Simulation summary

HSE06 hybrid DFT gives Cs2AgBr (R3m) a formation energy of -0.90 eV/atom.

DFT-LDA predicts that Y2Sc2CSn2 (I4/mmm) has a formation energy of -0.91 eV/atom.

DFT (PBEsol) gives Ge4SiC3 (P3m1) a formation energy of 0.36 eV/atom.

DFT (PBEsol) predicts that ordered Hf0.5Zr0.5O2 (Pc) has a formation energy of -3.53 eV/atom.

DFT-LDA gives HfZr2Cu (P4/mmm) a formation energy of -0.10 eV/atom.

optB88-vdW predicts that PbHg2ZnTe4 (Pmm2) has a formation energy of -0.19 eV/atom.

r2SCAN meta-GGA gives Hf2Co (I4/mcm) a formation energy of -0.21 eV/atom.

DFT (PBEsol) predicts that ZrSn2Ga (I4/mmm) has a formation energy of -0.31 eV/atom.

r²SCAN+D4 predicts that Ag2InAlSeS3 (P1) (remark: doubtful: it includes the strain energy of another functional's geometry) has a formation energy of -0.75 eV/atom.

r²SCAN+D3(BJ) gives HgSnCl6 (R-3) a formation energy of -1.00 eV/atom.

HSE06 hybrid DFT gives CaTlInBr4 (Cm) a formation energy of -1.47 eV/atom.

HSE06 hybrid DFT gives PtNi2Si (I4/mcm) (remark: doubtful: it includes the strain energy of another functional's geometry) a formation energy of -0.53 eV/atom.

DFT (PBEsol) predicts that In2GaAl3As6 (P-4m2) has a formation energy of -0.32 eV/atom.

WC gives Li2MgGeS4 (I-4) a formation energy of -1.06 eV/atom.

PET-OMat-S (machine-learned potential) gives RhCu2 (I4/mmm) a formation energy of 0.07 eV/atom.

r2SCAN meta-GGA predicts that LiYAg2P2 (P-3m1) has a formation energy of -0.75 eV/atom.